First-principles data

According to DFT-PBEsol, Ga(B) in TbIr3B2 (P6/mmm, no. 191) (1/12 substitution) has a density of states within about 0.4 eV of the Fermi energy of 1.276 states/eV per atom, a spin polarization near EF of -71.18 %, a net magnetic moment of the simulation cell (spin only) of 36.21 Bohr magnetons and a highest spin moment of any atom of 5.915 Bohr magnetons.